Simulation summary

- low quartz (silicon(IV) oxide), Ga-Cu pair (Ga_Si–Cu_i), charge -1, spin 1/2, about C1 symmetry, nucleus: O with 2 Si at 1.61 to 1.69 Å, 2.77 Å from the atom with the most spin: HSE06 (remark: this charge is never the stable one) local p-channel spin population (PAW-sphere projection) 0.082 electrons
- *H2O → *OH + *H on CH3*-precovered Ru(0001), 6.9 CH3* nm⁻², 1.02 nm² cell: RPBE//rev-vdW-DF2 transition-state energy relative to the separately adsorbed products 0.78 eV, ΔE_a,app (covered − clean), with gas-phase reference states 0.08 eV
- Pca2_1 Hf0.5Zr0.5O2(111) ferroelectric capacitor with Pt(111) electrodes under short-circuit boundary conditions, 6 cation planes thick, ordered alloy, fcc Pt strained to fit the film, abrupt single-domain model, polarization counted from cubic fluorite, with Nb in place of all the outermost cations and 1/2 O added for each outermost cation at its top interface: RPBE on r2SCAN+rVV10 geometries (remark: not checked against measurements; an electrode reconstructed) excess energy of the P↑ state over the P↓ state 0.53 J/m^2
- As3≡Ga• dangling bond near the Al2O3/In0.5Ga0.5As(110) interface, 1.2 Å into the In0.5Ga0.5As from interface 1, the upper (110) face of In0.5Ga0.5As against Al2O3, total charge 0, reaction: Ga-H + H′2 → Ga-H′ + HH′: HSE06 (remark: one path at one site in one model; not checked against measurements) activation energy of the forward reaction 0.70 eV, back-reaction barrier, E_b,rev 1.17 eV, ΔE = E_final − E_initial -0.47 eV
- monoclinic HfO2 (P21/c), N on O's site next to N on O's site, on the O site with 4 Hf neighbours at a mean 2.20 Å and the O site with 4 Hf neighbours at a mean 2.20 Å, net spin 1 μB at charge -1 and 0 μB at charge -2, in a metastable form at charge -2: HSE06 (remark: one charge is never the lowest (negative U); the pair isn't bound at some charges) generalized coordinate change ΔQ, charge states -1/-2 2.86 amu^½ Å, ΔR_max between charge states -1 and -2 0.11 angstrom
- SiMe2(NMe2)2 adsorbed on fluorinated anatase TiO2(101), with 5.2 terminal F and 5.2 bridging F per nm², coverage 0.86 per nm², intact: rev-vdW-DF2//r2SCAN+rVV10 (remark: not checked against measurements; the gap nearly closes, so it's sensitive to the cell and method) energy of adsorption, negative when adsorption is favorable -1.02 eV
- amorphous In-Ga-Zn-O (In:Ga:Zn = 1:2:1), O atom (neighbours Ga at 1.89 Å (which has 4 O), Ga at 1.93 Å (4 O), Zn at 2.04 Å (4 O), Zn at 2.12 Å (4 O); 2.56 Å from the defect) at an O vacancy holding one H (charge +1; as H on metal; the missing O was bonded to 2 Ga and 1 Zn; nearest metals Ga at 1.7 Å, Zn at 2.2 Å, Ga at 2.9 Å, Ga at 3.0 Å and Zn at 3.3 Å): r2SCAN (remark: not checked against measurements; a learned potential made the glass; includes a lasting rearrangement of the glass; without the cell's charged background, about 0.2 eV higher per unit of positive charge; with the core hole its sign may differ) initial-state contribution to the O 1s binding energy shift from the average over O atoms in the defect-free film 1.14 eV, initial-state O 1s core-level shift (CLS) from the same atom's binding energy in the pristine structure 1.25 eV
- decomposition of WO2Cl2* to WOCl2* + O* over silicon-terminated tetragonal WSi2(112) with preadsorbed hydrogen (7.2 atoms/nm²), 1.24 nm² cell: optB88-vdW//rev-vdW-DF2 (remark: the same calculation in rev-vdW-DF2 missed its lab check on clean surfaces' barriers; the layer rearranges into a higher form than its reference, and a lower one may exist) E_a from the adsorbed reactant 0.88 eV
- alpha-aluminum(III) oxide (R-3c, #167), La-H pair (La_Al–H_i), charge 0, spin 1/2, about C1 symmetry, nucleus: H with 2 Al at 1.90 to 2.02 Å, 6 O at 1.97 to 2.15 Å and 1 La at 2.82 Å, part of the defect and with the most spin: DD-PBE0 on HSE06 geometries (remark: this charge is never the stable one) ¹H isotropic hyperfine coupling constant 1425 MHz, electron–nuclear dipolar coupling A_dip of ¹H (A∥ = A_iso + 2A_dip) 7.23 MHz, site spin magnetisation (Voronoi-cell integration) 0.667 electrons
- Si grain-boundary diffusion in the Σ = 11 (113)[1-10] symmetric tilt GB of FCC Cu: r2SCAN (remark: this method missed its lab check) energy difference between substitutional Si and the most stable state of Si there 0.00 eV, E(Si_Cu + V_Cu pair) − E(most stable Si state there) 0.88 eV, excess energy of interstitial or interstitialcy Si over the most favorable Si state there 1.41 eV
- B1 magnesium monoxide, N-vacancy pair (N_O–Va_Mg), charge 0, spin 1/2, about Cs symmetry, nucleus: Mg with 5 O at 2.01 to 2.09 Å, 2.82 Å from the atom with the most spin: DD-PBE0 on HSE06 geometries (remark: this charge is never the stable one; the isotropic part lacks core polarization) isotropic part of the ²⁵Mg hyperfine tensor -0.03 MHz, b(²⁵Mg) = (A∥ − a)/2 -0.28 MHz
- third transition state for cleavage of the Si–Ge bond in the SiGe cluster model SiH2(GeH3)-GeH3 by HF2⁻ in aqueous solution, 4 further explicit waters, etchant at 1 mol/L, associative path; at this point: Si-F forms and 2 H transfers: B3LYP-D4/C-PCM Si(central)–Ge(leaving) bond length 4.654 angstrom, imaginary frequency magnitude 162 cm-1, r(Si–F, forming) 2.300 angstrom, ∠(incoming group···central atom–leaving group) 92 deg
- NbOI2-structured monolayer NbOBr2, at -1% biaxial strain, relaxed from a polar start: r2SCAN (remark: not checked against measurements) M–O chain-axis lattice parameter 3.846 angstrom, lattice constant along the halogen-bridged axis 6.963 angstrom, thickness d (outermost atomic plane to outermost atomic plane) 4.22 angstrom, metal–metal dimerization (long minus short M–M distance across the halogen bridges) 0.984 angstrom, 2D polarization (in-plane) 108 pC/m, cation effective charge over the full polar displacement 10.0 e
- amorphous In-Ga-Zn-O (In:Ga:Zn = 5:1:3), Zn atom (bonded to 3 O; to 4 O without the defect; 2.59 Å from the defect) at an O vacancy (charge 0; the missing O was bonded to 2 In, 1 Ga and 1 Zn; nearest metals In at 1.7 Å, In at 1.9 Å, Zn at 2.6 Å, Ga at 3.2 Å and Ga at 3.3 Å): LAK on r2SCAN geometries (remark: such values missed their lab check; a learned potential made the glass) ⁶⁷Zn quadrupole coupling constant (C_Q) 57.8 MHz
- amorphous In-Ga-Zn-O (In:Ga:Zn = 2:1:2), O atom (bonded to 2 In and 2 Ga at 1.88 to 2.25 Å), defect-free, quenched sample 7: LAK on r2SCAN geometries (remark: such values missed their lab check; a learned potential made the glass) ¹⁷O quadrupolar coupling constant C_Q -1.93 MHz
- zinc-blende carborundum, Al-C pair (Al_Si–C_Si), 3C polytype, charge -1, Cs symmetry, local vibrational mode: the 4th highest of 4, mostly of atoms other than the defect's C, in a phonon gap: r2SCAN (remark: its lab check passed, but had no case like this) harmonic isotope shift ν(¹³C) − ν(¹²C) for substitution of the defect C atom -2.1 cm-1